Computed values

SCAN run on hexagonal Pd2Ge (space group P-62m), Bi substituting for Ge (site 1 of 2), 16.7% Bi finished: DOS within ~0.4 eV of EF = 0.194 states/eV per atom
TM run on Au5In (space group R32, #155), substitutional tin impurity at the indium site, 1 in 4 (remark: doubtful) finished: DOS within ~0.4 eV of EF = 0.336 states/eV per atom
HSE06 run on Zr2Rh3Si (space group R-3m, #166), neutral rhodium on the silicon site, 24-atom cell finished: DOS within ~0.4 eV of EF = 0.476 states/eV per atom
OFR2 run on Hf6ZrNbN8 (space group P3m1, #156), substitutional carbon impurity at the nitrogen site (site 7 of 8), 4.17% C finished: DOS within ~0.4 eV of EF = 0.263 states/eV per atom
PBEsol run on L10 NiPt (space group P4/mmm), Ge substituting for Pt, 1 in 16 finished: DOS within ~0.4 eV of EF = 1.488 states/eV per atom, spin polarization near the Fermi level = -29.61 %, cell spin magnetic moment = 13.36 μB, maximum local spin moment = 0.640 μB
r2SCAN+D3(BJ) run on ordered In0.625Ga0.375Te (space group I4/mmm, #139), neutral indium on the tellurium site (next to 1 Ga and 5 In), 32-atom cell finished: DOS within ~0.4 eV of EF = 0.384 states/eV per atom
r2SCAN+rVV10+SOC run on HfZr4Ag (space group P4/mmm, #123), neutral interstitial carbon atom, 24-atom cell finished: DOS within ~0.4 eV of EF = 0.918 states/eV per atom
SOGGA run on Sr3AuSn3 (space group P-1, #2), neutral tin vacancy (next to 2 Sn), 28-atom cell finished: DOS within ~0.4 eV of EF = 0.421 states/eV per atom
HSE06 run on Ti2Ag (space group I4/mmm, #139), substitutional tungsten impurity at the silver site, 1 in 9 finished: DOS within ~0.4 eV of EF = 0.418 states/eV per atom
vdW-DF3-opt2 run on Sc5In2Al (space group Fmmm, #69) finished: DOS within ~0.4 eV of EF = 1.208 states/eV per atom
PBEsol+SOC run on Hf3Co2Cu (space group P4/mmm, #123), substitutional iron impurity at the copper site, 1 in 4 finished: DOS within ~0.4 eV of EF = 0.886 states/eV per atom, cell spin magnetic moment = 4.943 μB, maximum local spin moment = 0.762 μB, maximum on-site orbital magnetic moment (absolute value) = 0.057 μB
rev-vdW-DF2 run on B2 IrAl (space group Pm-3m, #221) finished: DOS within ~0.4 eV of EF = 0.388 states/eV per atom